r²SCAN predicts that ordered Si0.5Ge2.5N4 in Pm (remark: doubtful: it includes the strain energy of another functional's geometry) has a mixing energy relative to Si3N4 and Ge3N4 in the P63/m structure of 12.71 meV per atom.